Calculated properties

Crystal; Case; Theory; Wiberg bond index (WBI) for Cr–N(ligand ring); WBI_min(Cr–OH2); Largest Cr–water Wiberg bond order
aqueous species Cr(C6H5N3)(H2O)5³⁺; "octahedral, quartet, ligand bound by 1 ring N, protonated at ring N; ligand, in any protonation state: benzotriazole"; ωB97M-V/SMD//B3LYP-D4 with no outer waters; 0.43; 0.33; 0.36